First-principles data

As1 Ga2 In2 Sb3 (space group P3m1, no. 156), -3% biaxial strain in the (0001) plane by DFT (LDA) -> average volume per atom 28.0 Å³ per atom
Ga1 Ru1 Y1 (space group P-62m, no. 189) by DFT-PBEsol -> lowest optical phonon frequency at Γ (imaginary shown as negative) 64.06 cm⁻¹